First-principles data

transition state of the gas-phase silylation Pt(MeCp)(CH3)3 + Si2Cl6 → Pt(SiCl3)(MeCp)(CH3)2 + SiCl3CH3, reaction path with 2S+1 = 1 / ωB97X-D3(BJ) / length of the forming Si–C bond 1.88 Å / Mayer bond order of the forming Si-C bond 1.04